{"formula": "Am2O2(SO4)", "sg": "C2/c", "xc": "DFT (r2SCAN)", "N(E_F) [per eV per atom]": 0.12}
{"formula": "URh6In", "sg": "P4/mmm", "xc": "DFT (r2SCAN)", "imaginary part of the interband dielectric function at 0.5 eV": 67, "imaginary part of the interband dielectric function at 0.75 eV": 67, "imaginary part of the interband dielectric function at 1 eV": 60, "imaginary part of the interband dielectric function at 1.25 eV": 53, "imaginary part of the interband dielectric function at 1.5 eV": 44, "imaginary part of the interband dielectric function at 2 eV": 31}
{"formula": "Sc6PuO12", "sg": "R-3", "xc": "r²SCAN+U", "magnetic polarization J [T]": 0.10}
{"formula": "SrAu3Zn", "sg": "I4mm", "xc": "DFT (r2SCAN)", "ρ [g cm⁻³]": 11.2}
{"formula": "YPtSi", "sg": "I41md", "xc": "DFT (r2SCAN)", "shortest Pt–Si distance [Å]": 2.37, "shortest Y–Pt distance [Å]": 3.11}
{"formula": "Ti2Ni2GaBi", "sg": "I-42d", "xc": "DFT (r2SCAN)", "Pugh's ratio B/G": 1.82, "v_l [km/s]": 5.28, "shear wave velocity [km/s]": 2.97, "Debye velocity [km/s]": 3.31, "Debye characteristic temperature [K]": 385, "minimum lattice thermal conductivity κ_min [W/(m·K)]": 0.96}
{"formula": "PdCu2AgAu", "sg": "C2/m", "xc": "DFT (r2SCAN)", "unscreened Drude plasma energy [eV]": 6.79, "minimum Drude plasma frequency over polarization directions [eV]": 6.27, "−ε′/ε″ (633 nm)": 0.68, "solar absorptance of an opaque sample [%]": 29, "daylight transmission at 10 nm thickness [%]": 33, "hyperbolic spectral bandwidth Δ(ħω) [eV]": 0.00}
{"formula": "La4IrPSe2", "sg": "P2/m", "xc": "r²SCAN+rVV10", "ratio of absorption cross-section to particle volume for a small sphere suspended in water at wavelengths of 400 to 700 nm [μm²/μm³]": 7.8, "ratio of absorption cross-section to particle volume for a small sphere suspended in water at wavelengths of 700 to 1350 nm [μm²/μm³]": 8.1}